compound  space group  system  functional  remark  result
Ba13O12  I4/m  -  r2SCAN, for the best-conducting or the mean polarisation  -  photon energy at which transitions between bands give an ε2 of 1 for the best-conducting or the mean polarisation 4.77 eV; energy of the lowest plasmon for the best-conducting or the mean polarisation 1.37 eV
Be3PoTe2  P3m1  -  r2SCAN+rVV10  -  Fröhlich coupling α of the electrons 0.20; binding of the electrons' large polaron 11.7 meV; mass of the electrons' large polaron 0.371 mₑ; Fröhlich coupling α of the holes 0.20; binding of the holes' large polaron 11.8 meV; mass of the holes' large polaron 0.375 mₑ
Hf4GeSe9  R-3m  -  r2SCAN+rVV10  -  shear modulus 21 GPa; Young's modulus 52 GPa
LiAl4O8H3  R3m  -  r²SCAN  -  volume 7.8 Å³ per atom
V2Ga4O9  P-3c1  -  Boltzmann equation in r2SCAN+U  without scattering by spins  ratio of the lattice thermal conductivity in r2SCAN+U at 300 K in the best direction to that in the worst 1.6; lattice thermal conductivity in r2SCAN+U at 300 K in the worst direction 4.78 W/(m K); mean lattice thermal conductivity at 300 K by the Boltzmann equation in r2SCAN+U 5.78 W/(m K)
Fe3CoSi4  P1  (1-11) surface  r²SCAN  -  surface energy 2.22 J/m²
BiAlTe  Pnma  temperature: 600, bands: hse06, carriers: electrons, doping: 19  perturbation theory (r2SCAN)  -  electronic permittivity, as AMSET was given it 10.5
Bi4AgTe2  P3m1  -  r2SCAN+rVV10  -  formation energy -0.07 eV per atom